Computed values

Task: estimate the r²SCAN+rVV10 result for an isolated slab with 5 metal-atom layers built from bulk antipolar Pbca HfO2 in the (211) orientation (indexed with a = 10.0 Å, b = 5.2 Å, c = 5.0 Å, coverage of 3 HF per 89 Å² on each surface) (remark: not checked against measurements).
Answer: longitudinal surface stress along the 7.25 Å edge of the surface cell (negative if compressive) 2.22 N/m, in-plane surface stress normal to the 7.25 Å lattice vector (positive = tensile) 2.44 N/m and magnitude of the shear component of the surface stress along the 7.25 Å axis 0.38 N/m